First-principles data

GaTeBr (space group Pnma, no. 62) / r²SCAN+D4 / energy change ΔE on giving off solid Br: 1.10 eV atom⁻¹ / relative mass loss Δm/m0 for the first Br removal step: 19.2 %